Crystal  Symmetry  Case  Method  Remark  Result
CH2OH* fragmentation step giving CH2* + OH* on a TiN(100) slab with an N/Ti mixed termination  -  -  harmonic transition-state theory on r2SCAN+rVV10//rev-vdW-DF2  the same calculation in rev-vdW-DF2 missed its lab check on barriers  log10 of the rate constant of the forward reaction in s⁻¹ at 200 °C 6.7; log10 of the rate constant of the forward reaction in s⁻¹ at 300 °C 7.9; log10 of the rate constant of the forward reaction in s⁻¹ at 400 °C 8.7; log10 of the reverse reaction rate per site in s⁻¹ at unit coverages and 300 °C 4.1
adlayer of vtms on Cu(111)  -  1.41 nm² cell, vtms: vinyltrimethylsilane, SiC5H12  optB88-vdW//rev-vdW-DF2  not checked against measurements; at best metastable in rev-vdW-DF2  ΔE_ads per adsorbate (mean, 2.8 nm^-2, negative = exothermic) -0.67 eV
antiperovskite Sc3InC  Pm-3m  r2SCAN structure  r2SCAN + Boltzmann transport with a constant relaxation time  this method missed its lab check on Hall coefficients for a constant mean free path; its Fermi surface is small, so slight doping could change this greatly  ordinary R_H at 295 K (low-field limit, negative if electron-like) -164 ×10⁻¹⁰ m³/C
amorphous InGaZnO4  -  O atom (bonded to 2 In and 1 Ga; 2.99 Å from the defect) at interstitial H (charge -1; as a hydroxyl; nearest metals Ga at 2.2 Å, Ga at 2.5 Å, Ga at 2.7 Å, Zn at 2.8 Å and In at 3.0 Å)  HSE06 on r2SCAN geometries  such values missed their lab check; a learned potential made the glass; metals trap two of the electrons, and in HSE06 such forms are almost never as stable as charge +1; includes a lasting rearrangement of the glass  electric quadrupole coupling constant C_Q of the O-17 nucleus 5.89 MHz
gaseous BMeF⁻  -  anion of: fluoro(methyl)boron  ωB97M-V//ωB97X-D3(BJ)  -  spin degeneracy of the electronic ground state 1
AuAl2  Fm-3m  C1 (fluorite) structure, fully relaxed tensile deformation in the [100] direction  DFT (r2SCAN)  past the first instability in r2SCAN  E_strain at tensile strain ε = 17.5% 115.4 meV/atom; E_strain at tensile strain ε = 20% 149.1 meV/atom; E_strain at tensile strain ε = 22.5% 187.1 meV/atom; E_strain at tensile strain ε = 25% 228.1 meV/atom; E_strain at tensile strain ε = 27.5% 272.0 meV/atom; E_strain at tensile strain ε = 30% 318.4 meV/atom
interstitial H in amorphous Ga-Zn oxide (Ga:Zn = 2:1)  -  168-atom sample no. 7  HSE06 (relaxed in HSE06) + transition-state theory with r2SCAN prefactors  a learned potential made the glass; the activation energy is too high, to judge by measurements  base-10 logarithm of the defect diffusivity in cm²/s at 100 °C, Fermi energy at the conduction band edge, with trapping at charge -1 -17.1; base-10 logarithm of the defect diffusivity in cm²/s at 200 °C, Fermi energy at the conduction band edge, with trapping at charge -1 -13.9; base-10 logarithm of the defect diffusivity in cm²/s at 300 °C, Fermi energy at the conduction band edge, with trapping at charge -1 -11.8; base-10 logarithm of the defect diffusivity in cm²/s at 400 °C, Fermi energy at the conduction band edge, with trapping at charge -1 -10.2
gaseous AlC9H19N2 in the saturated vapor over solid Al2(C7H13N2)2(Me)4 (C7H13N2 has SMILES CC(C)[N-]C1=NCCC1)  -  molecular solid, P21/c, 2 f.u. per primitive cell  r2SCAN-D4//rev-vdW-DF2  the same calculation in rev-vdW-DF2 missed its lab check on differences between like compounds; melting and decomposition are ignored; this method overstates metal-organics' vapor pressures, on average over tenfold  mole fraction in the saturated vapor at a total pressure of 1 Torr 0.99
cubic In2O3  -  gallium–vacancy complex (Ga(In)–Va(In)), charge 0, spin 1/2, on the In site with 6 O at a mean 2.19 Å and the In site with 6 O at a mean 2.19 Å, about C1 symmetry, nucleus: In with 6 O at 2.09 to 2.49 Å, 2.49 Å from the atom with the most spin  hybrid DFT (HSE06)  the isotropic part lacks core polarization  ¹¹⁵In hyperfine A-tensor eigenvalue with the smallest absolute value -29.3 MHz; A(¹¹⁵In) principal value (second largest in magnitude) -30.7 MHz; largest-magnitude principal component of the indium-115 hyperfine interaction -31.7 MHz
F/Si(100)-(2×1) with F-Si-Si-F dimers  -  etch step (*O)2(*SiF)SiF + HF(g) → (*O)(*SiF)SiF2 + *OH (HF breaking the Si-O back bond; O inserted in two of its back bonds), 1.18 nm² supercell  rev-vdW-DF2//r2SCAN+rVV10  r2SCAN+rVV10 missed its lab check on barriers  activation barrier relative to the adsorbed reactants 0.74 eV; transition-state energy minus the sum of the isolated reactant energies 0.44 eV; ΔE‡_rev 1.02 eV; effective activation energy E_a,eff (greatest rise from any state to any later state) 0.74 eV
asymmetric 48.9° grain boundary (1 -4 0)/(-10 -2 7) (Σ51) in L12 Al3Lu  -  -  DFT-PBEsol  not checked against measurements  grain-boundary energy γ_GB 1.05 J m⁻²
α-quartz SiO2  P3221  Ag on Si's site, charge -2, spin 1/2, about C2 symmetry, nucleus: O with 1 Si at 1.56 Å and 1 Ag at 1.99 Å, 1.99 Å from the atom with the most spin, mean of 2 alike  r2SCAN on HSE06 geometries  in a test radical the isotropic part was over 25% off the all-electron value  a_iso(¹⁷O) -38.9 MHz; uniaxial hyperfine constant b of the oxygen-17 nucleus (A∥ = a + 2b) -19.1 MHz
ordered Hf0.5Zr0.5O2  Cmmm  sulfur substitutional on oxygen, 4j position with 2 Hf + 1 Zr coordination, d_mean = 2.10 Å  G0W0 from r2SCAN + r2SCAN relaxation energies  an unsure finite-size correction; the host's gap may be too narrow; not converged with the cell's size; not checked against measurements  (6+/4+) level relative to the valence band maximum 1.88 eV
gaseous Ga(CH2tBu)Cl2⁺  -  doublet, cation of: dichloro(neopentyl)gallium  ωB97X-D3(BJ)  -  Hirshfeld charge of the gallium atom 0.59 e; Hirshfeld charge on the neopentyl ligand 0.54 e; Hirshfeld charge on each Cl atom -0.07 e; Hirshfeld spin population on the Ga atom 0.14; Hirshfeld spin population on the neopentyl ligand 0.70; unpaired spin population on each chlorine from Hirshfeld analysis 0.07
MoO2(HBr)N* dissociation to MoO2N* + HBr* on β-Mo2N(001) (Mo/N termination)  -  -  harmonic transition-state theory on RPBE//rev-vdW-DF2  only an estimate, as no saddle converged; a reactant or product has no intact minimum  log10 of the reverse reaction rate per site in s⁻¹ at unit coverages and 300 °C 13.1
clean Mo(110) surface  -  tetrakis(dimethylamido)hafnium adsorbed on a full inhibitor layer of butanethiol (bound by BuSH → C4H9S* + ½ H2; 5.9 per nm²), less one molecule per cell,, 1.54 nm² surface unit cell  r2SCAN+rVV10  not checked against measurements  E_ads of the molecule (negative = bound) -0.57 eV
polar orthorhombic HfO2  Pca2_1  nitrogen–strontium complex (N(O)–Sr(Hf)), charge 0, at a 3-fold site of O, C1 symmetry, local vibrational mode: the only one, mainly a stretch of O-N  DFT (r2SCAN)  its lab check passed, but had no case like this  harmonic vibrational frequency 1002 cm^-1; harmonic vibrational frequency with the defect's ¹⁴N replaced by ¹⁵N 984 cm^-1; harmonic wavenumber after ¹⁶O → ¹⁸O isotopic substitution of one oxygen atom 1.40 Å from the defect's nitrogen 976 cm^-1
gaseous VEtCl3  -  name: trichloro(ethyl)vanadium  ωB97M-V//ωB97X-D3(BJ)  -  energy change of the cation on relaxation from the neutral geometry -0.26 eV; anion energy change on optimisation from the neutral molecule's geometry -0.50 eV
gaseous GeMe3⁺  -  singlet, cation of: trimethylgermanium  ωB97X-D3(BJ)  -  central atom–ligand distance d(Ge–C) 1.906 Å; angle between two Ge–C bonds 120 °
P-4m2 phase of Si3Ge with tellurium substituted for 2.08% of its germanium atoms (2.5×10²⁰ dopants per cm³)  -  periodically doped ordered alloy, neutral impurities, r2SCAN cell parameters from before doping  DFT (r2SCAN)  the same calculation in HSE06 missed its lab check  relative SOC correction to m_opt for the undoped host with rigid bands at the same electron concentration n 0.0 %
Al3Sc  Pm-3m  freestanding 2.36 nm thick membrane with (111) surface orientation, made, 10 ML, T = 300 K, I ∥ [10-1], atomic-sphere projection  DFT (r2SCAN)  -  relative contribution of atomic layer 1 from the top (aluminum and scandium) to the ballistic conductance 12.2 %; relative contribution of atomic layer 2 from the top (aluminum and scandium) to the ballistic conductance 11.1 %; relative contribution of atomic layer 3 from the top (aluminum and scandium) to the ballistic conductance 8.8 %; relative contribution of atomic layer 4 from the top (aluminum and scandium) to the ballistic conductance 8.5 %; relative contribution of atomic layer 5 from the top (aluminum and scandium) to the ballistic conductance 9.4 %
amorphous In-Ga-Zn oxide (In:Ga:Zn = 4:2:3)  -  O atom (bonded to 2 In and 1 Ga; 3.29 Å from the defect) at interstitial H (charge -1; as a hydroxyl; nearest metals Zn at 2.4 Å, Zn at 2.4 Å, Ga at 2.5 Å, Zn at 2.6 Å and Ga at 2.8 Å)  LAK on r2SCAN geometries  such values missed their lab check; a learned potential made the glass; it may ionize in a larger cell; metals trap two of the electrons, and in HSE06 such forms are almost never as stable as charge +1  electric quadrupole coupling constant C_Q of the O-17 nucleus 3.73 MHz
electron-impact polar dissociation of BS gas to S⁻ + B⁺  -  -  r2SCAN-D4//ωB97X-D3(BJ)  not checked against measurements  thermochemical threshold at 0 K 12.74 eV
Er-doped tetragonal (P42/nmc) HfO2 with Er on 6.25% of cation sites and compensating vacancies on 1.56% of O sites  -  epitaxial constraint: polar phase (111), biaxial strain +2%, orientation of lowest energy for this phase, 1 SQS, Hf30Er2O63  DFT (r2SCAN)  not checked against measurements; the tetragonal cell is distorted, and is tetragonal only on average  average ion-clamped dielectric constant ε_∞ 4.62